gaseous GeH2(NCMe), name: (acetonitrile)dihydridogermanium by ωB97M-V//ωB97X-D3(BJ) -> Ge 4p weight in the excess-electron MO of the fragmented anion 99 %, r_rms of the excess-electron orbital (fragmented anion) 2.0 angstrom
gaseous GeH2(NH3), name: amminedihydridogermanium by ωB97M-V//ωB97X-D3(BJ) -> Ge 4p weight in the excess-electron MO of the fragmented anion 98 %, r_rms of the excess-electron orbital (fragmented anion) 2.0 angstrom